First-principles data

With DFT (LDA), we obtain for Au9HgSn2 (C2) (+1% biaxial strain in the (001) plane) a near-Fermi-level density of states (DOS, window half-width ≈ 0.4 eV) of 0.291 states/eV per atom.

Calculations on Al3N4P (P3m1) (at the lattice parameters of Al3BN4) with DFT-PBE yield a near-Fermi-level density of states (DOS, window half-width ≈ 0.4 eV) of 0.169 states/eV per atom.